[G0W0 from r2SCAN] Sc3S4 (Cmmm), start: r²SCAN: Fermi-level renormalisation factor Z from single-shot GW on r²SCAN = 0.63, Fermi-level band narrowing in r2SCAN-based single-shot GW = -2 %, occupied band width W_occ (G0W0 starting from r²SCAN) = 1.13 eV
[G0W0 from r2SCAN] Cs3In5Cl12 (Im-3m), start: r²SCAN: Fermi-level renormalisation factor Z from single-shot GW on r²SCAN = 0.63, Fermi-level band narrowing in r2SCAN-based single-shot GW = -6 %, occupied band width W_occ (G0W0 starting from r²SCAN) = 3.84 eV
[G0W0 from r2SCAN] Ru3OsSi4 (Im-3m), start: r²SCAN: Fermi-level renormalisation factor Z from single-shot GW on r²SCAN = 0.75, Fermi-level band narrowing in r2SCAN-based single-shot GW = -8 %, occupied band width W_occ (G0W0 starting from r²SCAN) = 14.01 eV
[G0W0 from r2SCAN] Os2SrSi2 (I4/mmm), start: r²SCAN: Fermi-level renormalisation factor Z from single-shot GW on r²SCAN = 0.69, Fermi-level band narrowing in r2SCAN-based single-shot GW = 6 %, occupied band width W_occ (G0W0 starting from r²SCAN) = 6.23 eV
[G0W0 from r2SCAN] BiBa3N4 (Immm), start: r²SCAN: Fermi-level renormalisation factor Z from single-shot GW on r²SCAN = 0.57, Fermi-level band narrowing in r2SCAN-based single-shot GW = 1 %, occupied band width W_occ (G0W0 starting from r²SCAN) = 2.16 eV
[G0W0 from r2SCAN] Ga3MgK2F12 (Pn-3m), start: r²SCAN: Fermi-level renormalisation factor Z from single-shot GW on r²SCAN = 0.57, Fermi-level band narrowing in r2SCAN-based single-shot GW = -4 %, occupied band width W_occ (G0W0 starting from r²SCAN) = 1.44 eV
[G0W0 from r2SCAN] Al2PdAgO4 (R-3m), start: r²SCAN: Fermi-level renormalisation factor Z from single-shot GW on r²SCAN = 0.61, Fermi-level band narrowing in r2SCAN-based single-shot GW = -8 %, occupied band width W_occ (G0W0 starting from r²SCAN) = 9.35 eV
[G0W0 from r2SCAN] CoGe (P-62m), start: r²SCAN: Fermi-level renormalisation factor Z from single-shot GW on r²SCAN = 0.63, Fermi-level band narrowing in r2SCAN-based single-shot GW = 14 %, occupied band width W_occ (G0W0 starting from r²SCAN) = 13.70 eV